Calculated properties

r²SCAN predicts that EuRu2As2 in #139 has a Δa/a_0 in percent at a ΔV/V_0 of 1% of 0.04 and a relative change in cell parameter c (%) for a relative volume change of 1% of 0.92. PBEsol+SOC predicts that SrSn in #63 has a highest phonon energy ħω_max of 19 meV. r²SCAN gives BaHfSi3O9 in P-6c2 a calculated minimum vertical band gap in the presence of SOC of 5.52 eV. r²SCAN+SOC predicts that holes in CsTmS2 in #166 has a (S²σ/τ)_max at T = 300 K of 7.5 ×10¹⁰ W/(m K² s), a (S²σ/τ)_max at T = 600 K of 27 ×10¹⁰ W/(m K² s) and a (S²σ/τ)_max at T = 900 K of 49 ×10¹⁰ W/(m K² s).